Simulation summary

| Crystal | Space group | Method | Inverse screening length [Å⁻¹] |
|---|---|---|---|
| (NH$_{4}$)$_{2}$(Br$_{2}$)Br$_{2}$ | I4/mmm | a fit to the RPA's screening (on r²SCAN's bands) | 1.05 |
| (NH$_{4}$)$_{2}$S$_{4}$ | C2 | a fit to the RPA's screening (on r²SCAN's bands) | 1.20 |
| Na$_{6}$BiH$_{2}$Br | P6$_{3}$/mmc | a fit to the RPA's screening (on r²SCAN's bands) | 1.04 |
| Pb$_{2}$MgF$_{6}$ | C2/c | a fit to the RPA's screening (on r²SCAN's bands) | 1.33 |
| Cs2MgHgF6 | Fm-3m | a fit to the RPA's screening (on r²SCAN's bands) | 1.40 |
| NaGeB$_{3}$ | Cmcm | a fit to the RPA's screening (on r²SCAN's bands) | 1.26 |
| Rb$_{2}$SnSb$_{2}$ | Ibam | a fit to the RPA's screening (on r²SCAN's bands) | 1.04 |
| LiH | Fm$\bar{3}$m | a fit to the RPA's screening (on r²SCAN's bands) | 1.17 |